Calculated properties

r2SCAN-D4//ωB97X-D3(BJ) run on the gas-phase dissociative ionization e⁻ + SiHBr2I → SiHBrI + Br⁺ + 2 e⁻ (remark: not checked against measurements) finished: thermochemical threshold energy at 0 K = 15.53 eV
PBE0-D3(BJ)//ωB97X-D3(BJ) run on the gas-phase dissociative ionization e⁻ + SnCl(NMe2)2 → Sn(NMe2)2⁺ + Cl + 2 e⁻ (remark: not checked against measurements) finished: thermochemical threshold energy at 0 K = 9.36 eV
r2SCAN run on low-density non-crystalline InGaZnO4 (mass density 5.53 g/cm³), O atom (bonded to 2 In, 1 Ga and 1 Zn; 3.49 Å from the defect) at interstitial H (charge +1; as a hydroxyl; nearest metals Ga at 2.5 Å, In at 2.7 Å, In at 2.7 Å, In at 2.8 Å and Zn at 3.1 Å) (remark: such values missed their lab check; a learned potential made the glass) finished: quadrupole coupling C_Q of ¹⁷O = 2.85 MHz, field-gradient asymmetry η = 0.55
HSE06-D3(BJ) on r2SCAN+rVV10 geometries run on one H2O molecule on free-standing monolayer h-BN with a ten-atom hole (two fused rings) whose 8 rim atoms each carry one H, permeation TS, relaxed defect asymmetric about the sheet plane, one side designated upper (remark: the molecule can also react with the sheet) finished: computed gap between the filled and empty levels at Γ (in a periodic sheet of 94 atoms) = 5.45 eV
optB88-vdW//rev-vdW-DF2 run on dissociation of adsorbed HI into adsorbed H and I on Si-terminated tetragonal MoSi2(112) (remark: not checked against measurements) finished: reaction energy (each species adsorbed separately) = -1.81 eV
r2SCAN+rVV10 run on sphalerite-structure AlN:(Mg,Zr) with 25 at.% Mg and 25 at.% Zr relative to all cations, stress-free, Al24Mg12Zr12N48 SQS supercell, one configuration (remark: not checked against measurements) finished: energy relative to the wurtzite phase = 101.6 meV per formula unit
r2SCAN run on Ta- and N-doped o-HfO2 (Pca2₁), Ta on 12.5% of cation sites and N on 6.25% of anion sites, stress-free, single Hf28Ta4O60N4 special quasirandom structure, lowest-barrier path found without constraints for polarization reversal in 32 formula units (remark: not checked against measurements) finished: switching barrier = 64.5 meV per formula unit
r2SCAN run on alpha-Al2O3 (space group R-3c, No. 167), W_i (remark: the spin is unsure; a lower state may be missing; the guest may have taken a host atom's site) finished: unpaired electrons (charge +5) = 1, unpaired electrons (charge +4) = 2, unpaired electrons (charge +3) = 3, local moment on the W atom (charge +5, in its PAW sphere) = 0.84 μB, local moment on the W atom (charge +4, in its PAW sphere) = 1.69 μB, local moment on the W atom (charge +3, in its PAW sphere) = 2.51 μB
optB86b-vdW on r2SCAN geometries run on Ti5Si3 (space group P63/mcm, No. 193), vacancy-assisted Cu migration, replacing titanium, with a titanium-site vacancy as its partner (remark: the same calculation in r2SCAN missed its lab check) finished: activation energy of diffusion at a fixed vacancy concentration = 2.24 eV
HSE06 ΔSCF on r2SCAN+rVV10 geometries run on dehydrated amorphous SiO2 with strained, exposed Si sites and 1.4 free OH/nm², O atom (in CHO2; bonded to C, and to Si of the surface) of reacted HCOOH (split into CHO2 (on Si) and H (on O)), adsorbed at a surface density of 0.69 × 10¹⁴ per cm² (remark: not checked against measurements; one small patch, and a learned potential made the glass; the surface is metastable, as it has a lower form; other products may be lower) finished: core-level O 1s binding-energy shift (relative to O bonded to C in gaseous HCOOH) = 0.81 eV
rev-vdW-DF2//r2SCAN+rVV10 run on bare W(110), reaction HfCp(NMe2)3 → C11H22HfN3* + H* (by C-H scission; HfCp(NMe2)3 = (cyclopentadienyl)tris(dimethylamido)hafnium) at a full inhibitor layer of ethanol (bound by EtOH → C2H5O* + ½ H2; 6.7 per nm²), 1.48 nm² cell (remark: not checked against measurements; an unconfirmed saddle) finished: transition-state energy (relative to the separated reactants) = 1.92 eV, activation barrier (from the adsorbed state) = 2.59 eV, shift of the transition-state energy by the inhibitor (inhibited less uninhibited surface, each at its best site) = 4.59 eV
r2SCAN+rVV10 run on bilayer of GaSe-type In2SSe (Se-In-In-S from the bottom) on InSe in AbbA CbbC stacking, stacking listed bottom to top, anions in uppercase, layers strained to a common in-plane lattice constant (remark: not checked against measurements) finished: computed band gap = 1.6 eV
r2SCAN + a Boltzmann size-effect model run on NbRh3 (space group P63/mmc, No. 194), (10-11)-oriented single crystal, current direction [-12-10], completely diffuse boundary scattering at the surfaces (remark: not checked against measurements; its bulk resistivity comes from a calculation that missed its lab check) finished: square-wire resistivity at 295 K (5 nm wide) = 29.8 μΩ cm, square-wire resistivity at 295 K (10 nm wide) = 20.6 μΩ cm, square-wire resistivity at 295 K (20 nm wide) = 15.9 μΩ cm
r2SCAN run on polar orthorhombic (Pca21) ZrO2 with Bi on 18.8% of the cation sites and compensating vacancies on 4.69% of the O sites, stress-free, one quasi-random Zr26Bi6O61 cell, single domain, axis 1 the long one and 3 along the polarization as counted from fluorite (remark: not checked against measurements; a more distorted form of the stress-free polar phase is lower) finished: elastic constant C11 = 254 GPa, elastic constant C22 = 268 GPa, elastic constant C33 = 302 GPa, elastic constant C23 = 112 GPa, elastic constant C13 = 81 GPa, elastic constant C12 = 96 GPa
transition-state theory on HSE06-D3(BJ)//r2SCAN+rVV10 run on amorphous HfO2 with 6.7 OH per nm², reaction O-H* + Ru(tmm)(CO)3 → O-Ru(CO)3(tmm·H)* (Ru(tmm)(CO)3 = tricarbonyl(trimethylenemethane)ruthenium) at a full inhibitor layer of acetylacetone (enol) (bound by Hacac + OH* → C5H7O2* + H2O; 3.3 per nm²), 1.19 nm² cell, gas at 10 Pa (remark: not checked against measurements; a higher saddle may lie on the way; a surface atom is drawn up, over an unknown barrier; an unconfirmed saddle; one patch of a glass that a learned potential made; with estimated vibrations) finished: log10 of the rate constant of the reaction from the adsorbed state in s⁻¹ (250 °C) = -18.0
RPBE on r2SCAN geometries run on NiSi (space group Pnma, No. 62), Au_i (remark: not checked against measurements; it pushes an atom of Ni off its site) finished: solution energy (against bulk Au) = 2.09 eV
r2SCAN+rVV10 run on wurtzite GaN with Lu on 8.33% of the cation sites, (0001) film at 0% biaxial strain, one quasi-random Ga44Lu4N48 cell, single domain (remark: this method missed its lab check) finished: piezoelectric constant d33,f of a clamped film (along its normal) = 3.03 pm/V
r2SCAN (VASP) run on GaAs (space group F-43m, No. 216), As substituting for Ga at the (111) coherent twin boundary, rotational twin, defect charge q = 0 (remark: not checked against measurements) finished: segregation energy (on the site nearest the fault plane, negative if bound) = -0.059 eV, segregation energy (on the lowest site near the fault, negative if bound) = -0.123 eV, change in the fault energy per 1% of sites (of the Ga sites, estimated for a dilute random solution) = -1.7 mJ/m²
PBEsol ΔSCF on r2SCAN+rVV10 geometries run on hydroxylated m-ZrO2(-111) slab with 4.5 bridge-bonded OH per nm² of surface, C atom (in C3H9Si; bonded to 3 H and Si; one of 3 alike) of reacted SiMe3Cl (split into C3H9Si (on O) and Cl (on Zr)), adsorbed at a surface density of 0.75 × 10¹⁴ per cm² (remark: not checked against measurements; other products may be lower) finished: core-level C 1s binding-energy shift (relative to C bonded to 3 H and Si in gaseous SiMe3Cl) = -1.09 eV
r2SCAN+rVV10 run on (111) surface of silicon with every outermost atom terminated by a single hydrogen atom, etch step (*Si)GeH2F + HF(g) + H2O(g) → *SiH + GeH2F2(g) + H2O(g) (HF breaking the last Ge-Si back bond, with H2O as the proton's relay), 1.15 nm² supercell (remark: its k-points omit Γ, so the gap may be too wide) finished: lowest unoccupied level of the slab (after the step, with any gaseous product gone, relative to vacuum) = -3.62 eV
PBEsol run on solute H at the coherent Rh(111)/Ru(0001) heterointerface, 0.75 nm² of interface per solute atom, supercell with 1:1 surface cells, rotation angle 0°, in-plane strains in Ru of -0.6% and -0.6% (remark: the same calculation in r2SCAN missed its lab check; an idealized interface, with no sites tried inside the Ru; the conductor would break within itself first) finished: Rice-Wang change in the work of separation per solute atom (negative if embrittling) (solute on the Ru fracture surface) = -0.83 eV
r2SCAN run on Ta segregant at the Σ11 (113)[1-10] STGB in fcc Cu, solute on the Cu site 2.2 Å away from the interface plane, boundary area of 0.85 nm² per solute atom (remark: this method missed its lab check) finished: segregation energy from a substitutional site in bulk Cu (negative if bound) = -0.14 eV
optB88-vdW//r2SCAN+rVV10 run on bare (110) face of molybdenum, reaction MoO2Cl2 → MoO2Cl* + Cl* at a full inhibitor layer of methanesulfonic acid (bound by MeSO3H → CH3SO3* + ½ H2; 5.9 per nm²), less one molecule per cell,, 1.54 nm² surface unit cell (remark: not checked against measurements; its electronic state is in doubt; the inhibitors move aside, over an unknown barrier; the reference layer relaxed to a lower form) finished: transition-state energy (relative to the separated reactants) = -0.72 eV, activation barrier (from the adsorbed state) = 0.60 eV
optB88-vdW//rev-vdW-DF2 run on surface reaction ScCl3(ads) → ScCl2(ads) + Cl(ads) on Al/Sc-terminated Al3Sc(111) initially covered with 10.3 H adatoms per nm², 1.16 nm² surface supercell (remark: the same calculation in rev-vdW-DF2 missed its lab check on clean surfaces' barriers; the barrier may be far too high, as the path may not begin at the reactant's lowest pose; the layer rearranges into a higher form than its reference, and a lower one may exist) finished: activation barrier from the adsorbed reactant = 0.82 eV, energy of the transition state relative to the gas-phase reactant = -1.83 eV, energy of the transition state less that on the clean surface, both relative to the gas = 0.51 eV